Computed values

According to RPA@r²SCAN, B2Al2NAsP2 (C2) has an E_mix (ref. B2Al2NP3 and B2Al2NAs3, both C2) of -17.99 meV/atom.